Simulation summary

Si42S58 glass was studied in r²SCAN+rVV10 (remark: a learned potential made the glass), where its electronic dielectric constant equals 4.19 and its static dielectric constant equals 5.63.
Within r²SCAN+rVV10, Ge27S73 glass (remark: a learned potential made the glass) is found to have an electronic dielectric constant of 4.20 and a static dielectric constant of 5.41.
50SnO2–33.7GeO2–16.3In2O3 glass (mol%) was studied in r²SCAN+rVV10 (remark: a learned potential made the glass), where its electronic dielectric constant equals 4.05 and its static dielectric constant equals 13.7.
71.8HfO2–28.2Ta2O5 glass (mol%) was studied in r²SCAN+rVV10 (remark: a learned potential made the glass), where its electronic dielectric constant equals 4.29 and its static dielectric constant equals 18.2.
35.3Al2O3–52.9SiO2–11.8P2O5 glass (mol%) was studied in r²SCAN+rVV10 (remark: a learned potential made the glass), where its electronic dielectric constant equals 2.35 and its static dielectric constant equals 5.15.
78ZnO–22In2O3 glass (mol%) was studied in r²SCAN+rVV10 (remark: a learned potential made the glass), where its electronic dielectric constant equals 4.54 and its static dielectric constant equals 14.8.
Within r²SCAN+rVV10, amorphous Al52Ti26Zr13Bi9 oxide (remark: a learned potential made the glass) is found to have an electronic dielectric constant of 4.01 and a static dielectric constant of 16.7.
90HfO2–10ZrO2 glass (mol%) was studied in r²SCAN+rVV10 (remark: a learned potential made the glass), where its electronic dielectric constant equals 4.49 and its static dielectric constant equals 22.4.
Within r²SCAN+rVV10, 87SiO2–13MgO glass (mol%) (remark: a learned potential made the glass; the cells have voids) is found to have an electronic dielectric constant of 2.22 and a static dielectric constant of 4.54.
Within r²SCAN+rVV10, 79SnO2–21SiO2 glass (mol%) (remark: a learned potential made the glass) is found to have an electronic dielectric constant of 3.86 and a static dielectric constant of 12.9.
Within r²SCAN+rVV10, Al0.88Si0.12O0.624N0.624 glass (remark: a learned potential made the glass) is found to have an electronic dielectric constant of 3.52 and a static dielectric constant of 9.13.
Ge40Si23S37 glass was studied in r²SCAN+rVV10 (remark: a learned potential made the glass), where its electronic dielectric constant equals 9.66 and its static dielectric constant equals 12.7.